Q: What does DFT-r2SCAN give for Mg2Co5ZnB2 in P4/mbm, tetragonal?
A: The plasma energy is 2.25 eV, the RMS Fermi velocity is 2.29 ×10⁵ m/s, the ρ_0 × λ is 26.1 ×10⁻¹⁶ Ω m², the minimum unscreened plasma frequency is 1.98 eV, the Drude plasma energy (maximum over directions) is 2.70 eV and the product of bulk resistivity and mean free path (ρ_0λ) along the optimal axis is 18.7 ×10⁻¹⁶ Ω m².

Q: What does r2SCAN+rVV10 give for Pd5PtSe12 in C2/m?
A: The plasma energy is 1.92 eV, the RMS Fermi velocity is 3.10 ×10⁵ m/s, the ρ_0 × λ is 47.0 ×10⁻¹⁶ Ω m², the minimum unscreened plasma frequency is 1.83 eV, the Drude plasma energy (maximum over directions) is 2.02 eV and the product of bulk resistivity and mean free path (ρ_0λ) along the optimal axis is 44.4 ×10⁻¹⁶ Ω m².

Task: estimate the DFT-r2SCAN result for Sc3NiN in Cmcm, orthorhombic.
Answer: plasma energy 2.55 eV, RMS Fermi velocity 2.54 ×10⁵ m/s, ρ_0 × λ 20.3 ×10⁻¹⁶ Ω m², minimum unscreened plasma frequency 1.85 eV, Drude plasma energy (maximum over directions) 3.21 eV and product of bulk resistivity and mean free path (ρ_0λ) along the optimal axis 13.1 ×10⁻¹⁶ Ω m²

Q: What does DFT-r2SCAN give for Eu2PdSi3 in P6/mmm, hexagonal?
A: The plasma energy is 2.30 eV, the RMS Fermi velocity is 2.51 ×10⁵ m/s, the ρ_0 × λ is 27.4 ×10⁻¹⁶ Ω m², the minimum unscreened plasma frequency is 2.15 eV, the Drude plasma energy (maximum over directions) is 2.58 eV and the product of bulk resistivity and mean free path (ρ_0λ) along the optimal axis is 19.5 ×10⁻¹⁶ Ω m².

Q: What does DFT-r2SCAN give for ZrMnCo2Ir2Al2 in P-4m2, tetragonal?
A: The plasma energy is 2.13 eV, the RMS Fermi velocity is 3.63 ×10⁵ m/s, the ρ_0 × λ is 41.4 ×10⁻¹⁶ Ω m², the minimum unscreened plasma frequency is 1.67 eV, the Drude plasma energy (maximum over directions) is 2.33 eV and the product of bulk resistivity and mean free path (ρ_0λ) along the optimal axis is 35.4 ×10⁻¹⁶ Ω m².

Q: What does DFT-r2SCAN give for ScMg5Cu6 in Cmmm, orthorhombic?
A: The plasma energy is 5.30 eV, the RMS Fermi velocity is 6.87 ×10⁵ m/s, the ρ_0 × λ is 12.7 ×10⁻¹⁶ Ω m², the minimum unscreened plasma frequency is 4.60 eV, the Drude plasma energy (maximum over directions) is 5.76 eV and the product of bulk resistivity and mean free path (ρ_0λ) along the optimal axis is 11.3 ×10⁻¹⁶ Ω m².

Q: What does DFT-r2SCAN give for PdPt2Bi2 in R-3m, rhombohedral?
A: The plasma energy is 6.71 eV, the RMS Fermi velocity is 9.91 ×10⁵ m/s, the ρ_0 × λ is 11.0 ×10⁻¹⁶ Ω m², the minimum unscreened plasma frequency is 5.23 eV, the Drude plasma energy (maximum over directions) is 7.33 eV and the product of bulk resistivity and mean free path (ρ_0λ) along the optimal axis is 9.15 ×10⁻¹⁶ Ω m².

Task: estimate the DFT-r2SCAN result for YAg5Al7 in Imm2, orthorhombic.
Answer: plasma energy 4.60 eV, RMS Fermi velocity 7.56 ×10⁵ m/s, ρ_0 × λ 18.5 ×10⁻¹⁶ Ω m², minimum unscreened plasma frequency 4.08 eV, Drude plasma energy (maximum over directions) 5.12 eV and product of bulk resistivity and mean free path (ρ_0λ) along the optimal axis 15.5 ×10⁻¹⁶ Ω m²